Q: What does r²SCAN with HSE06 band edges give for Mg replacing Y (Mg_Y) in Y3ScO6 in Ia-3 (remark: further charges may be stable)?
A: The zero phonon line (electron capture at charge 0) is 4.20 eV, the relaxation energy (electron capture at charge 0) is 1.13 eV, the mean phonon energy (electron capture at charge 0) is 53 meV, the lower bound on the Huang Rhys factor (electron capture at charge 0) is 21.4, the classical barrier to nonradiative capture (electron capture at charge 0) is 2.09 eV and the emission peak if radiative (electron capture at charge 0) is 3.07 eV.

Task: estimate the r²SCAN with HSE06 band edges result for a N vacancy defect (Vac_N) in Mg2InPN4 in Pmn21 (4b site (0.21, 0.82, 0.1), in equilibrium with the compound's decomposition products).
Answer: formation energy with Fermi level at valence band top (charge +3) -0.18 eV, formation energy with Fermi level at valence band top (charge +2) 0.24 eV, formation energy with Fermi level at valence band top (charge +1) 0.78 eV, formation energy with Fermi level at valence band top (charge 0) 3.17 eV and formation energy with Fermi level at valence band top (charge -1) 6.18 eV

Task: estimate the r²SCAN+rVV10 with HSE06 band edges result for F replacing O (F_O) in Se2O5 in P21/c (reduced coordinates (0.21, 0.61, 0.88), position 4e) (remark: further charges may be stable).
Answer: transition level above valence band (+1/-1) 1.93 eV and transition level below conduction band (+1/-1) 2.75 eV

Q: What does r²SCAN+rVV10 with HSE06 band edges give for Y replacing Th (Y_Th) in BaThBr6 in Pmma (in the growth regime where the defect forms most readily) (remark: further charges may be stable)?
A: The formation energy with Fermi level in mid gap is 0.58 eV.

Task: estimate the hybrid DFT (HSE06) result for GaCrTeO6(101) surface in P42nm (O termination above Ga, from the bulk band edges).
Answer: electron affinity 4.3 eV

Task: estimate the r²SCAN with HSE06 band edges result for a P vacancy defect (Vac_P) in γ-MnP4 (4a (0.29, 0.06, 0.52)) (remark: further charges may be stable).
Answer: transition level above valence band (0/-1) 1.01 eV, transition level below conduction band (0/-1) 0.71 eV, transition level above valence band (-1/-2) 1.17 eV, transition level below conduction band (-1/-2) 0.55 eV, transition level above valence band (-2/-3) 1.58 eV and transition level below conduction band (-2/-3) 0.14 eV

Q: What does DFT (r2SCAN) give for LaMg3Rh(010) surface in P21/m (half a plane of Mg termination above LaMgRh)?
A: The tensile surface stress averaged over directions is 0.8 N/m.

Q: What does r²SCAN+rVV10 with HSE06 band edges give for a Cs vacancy defect (Vac_Cs) in vacancy-ordered double perovskite Cs2TeI6 (at the chemical potentials of the host's decomposition phases) (remark: further charges may be stable)?
A: The formation energy with Fermi level at valence band top (charge 0) is 1.60 eV and the formation energy with Fermi level at valence band top (charge -1) is 2.04 eV.

Task: estimate the DFT (r2SCAN) result for Zn2MnPd2O8(31-1) surface in C2/m (O termination above O and PdO).
Answer: calculated gap at face 0.60 eV

Task: estimate the DFT (r2SCAN) result for the (010) surface of Ba4Zn3Al in Pmm2 (ending in Ba2Zn2 over Ba2ZnAl).
Answer: work function 2.8 eV

In experiments on InSb (F-43m), the electron affinity is 4.69 eV.
Task: estimate the hybrid DFT (HSE06) result for wurtzite InSb(10-10) surface in P63mc (InSb termination above InSb, from the bulk band edges).
Answer: electron affinity 4.4 eV

Task: estimate the r²SCAN with HSE06 band edges result for F replacing O (F_O) in Mg6ZrO8 in Fm-3m (24e (0.24, 0, 0), under optimal growth conditions for forming this defect) (remark: further charges may be stable; The perfect crystal gains by a distortion that a defect or a carrier set off in another calculation, so it is probably unstable at 0 K, and these numbers are for the undistorted form).
Answer: formation energy with Fermi level at valence band top (charge +1) -3.73 eV, formation energy with Fermi level at valence band top (charge 0) 1.06 eV and formation energy with Fermi level at valence band top (charge -1) 8.20 eV